DFT results

transition-state theory on r²SCAN+rVV10 run on amorphous Al₂O₃ surface bearing 7.2 OH groups per nm², reaction [C2H5O]* + Hf(NMe2)4 → NMe2* + [C2H5O]Hf(NMe2)3 (Hf(NMe2)4 = tetrakis(dimethylamido)hafnium) at a full inhibitor layer of ethanol (bound by EtOH + OH* → C2H5O* + H2O; 5.4 per nm²), less one molecule per cell,, 1.11 nm² cell, gas at 10 Pa (remark: not checked against measurements; from a constrained structure, not a true saddle; one patch of a glass that a learned potential made; the slab has a lower form; with estimated vibrations) finished: Arrhenius activation energy of the reaction from the adsorbed state (250 °C) = 1.17 eV, log10 of the prefactor of the reaction from the adsorbed state in s⁻¹ (250 °C) = 9.9, log10 of the rate constant of the reaction from the adsorbed state in s⁻¹ (250 °C) = -1.4, log10 of the reverse rate constant in s⁻¹ (250 °C) = 4.1, log10 of the reaction probability per collision (250 °C) = -13.2
r²SCAN+rVV10 run on N₂H₄ adsorbed on an isolated graphene sheet, coverage 0.77 per nm², intact finished: deformation energy of the surface = 0.00 eV, deformation energy of the adsorbate = -0.01 eV, interaction energy of the deformed adsorbate and surface = -0.22 eV, nonlocal dispersion term of the adsorption energy = -0.12 eV, zero-point energy change on adsorption = 0.02 eV, highest harmonic wavenumber of the adsorbate = 3547 cm-1
LAK on r²SCAN geometries run on Si₃Ge (space group P-4m2) in which Al replaces 2.08% of the Si atoms (7.5×10²⁰ cm⁻³), ordered alloy, periodic array of neutral dopants, site beside 2 Si and 2 Ge, at the undoped r2SCAN lattice, site symmetry mm2, no spin-orbit coupling (remark: not checked against measurements; another form is close in energy, and other methods may prefer it) finished: dopant scattering potential for holes (rms matrix element times cell volume, between states 0.57 Å⁻¹ apart and 0.32 eV from the band edge) = 88 eV Å³
DFT-HSE06 run on zincblende GaAs in F-43m, native arsenic interstitial, charge 0, spin 1/2, about Cs symmetry, nucleus: Ga with 4 As at 2.44 to 2.46 Å, 5.6 Å from the atom with the most spin, mean of 2 alike (remark: the isotropic part lacks core polarization) finished: principal ⁶⁹Ga hyperfine value (smallest in size) = 27.9 MHz, principal ⁶⁹Ga hyperfine value (middle in size) = 28.3 MHz, principal ⁶⁹Ga hyperfine value (largest in size) = 39.9 MHz
PBE0-D3(BJ)//ωB97X-D3(BJ) run on gaseous TaCl, name: tantalum monochloride (remark: not checked against measurements; includes a large, rough spin-orbit shift; a ground state's spin is unsure) finished: vertical ionization energy = 7.36 eV, adiabatic ionization energy = 7.27 eV
LAK + Landauer transport run on CsCl-type RuAl(110)/7.9 Cl atoms per nm²/CsCl-type RuAl(110) junction, listed from the bottom up, close-packed rows parallel (remark: the same calculation in r2SCAN missed its lab check on sharp joins of pure metals; an idealized interface) finished: specific resistance = 4.85 fΩ m², mean electron reflection probability = 86.8 %, Landauer conductance per area = 0.1791 ×10¹⁵ S/m²
r²SCAN+rVV10 run on bare Mo(110), reaction TiCl4 → TiCl3* + Cl* (dissociative adsorption), 1.12 nm² cell (remark: the path is probably at a poor site) finished: zero-point correction to the reaction energy (from the separated reactants to the product) = 0.01 eV
CCSD(T)//ωB97X-D3(BJ) run on gas-phase ion-pair formation e⁻ + Si(vinyl)F2 → Si(vinyl)F⁺ + F⁻ + e⁻ (remark: not checked against measurements) finished: thermochemical threshold energy at 0 K = 10.49 eV